{"formula": "hydroxylated α-cristobalite SiO₂(101) (single silanols, 4.9 OH/nm²)", "case": "band of the O-H stretch of weakly hydrogen-bonded OH bonded to Si (the lower in wavenumber of 2 such; 2 modes per cell) at the reacting site before the step O-H* + SiMe3Cl → O-SiMe2Cl* + CH4, 1.6 nm² cell", "xc": "r2SCAN+rVV10", "remark": "not checked against measurements", "surface-normal component of the infrared intensity per cell [km/mol]": 37}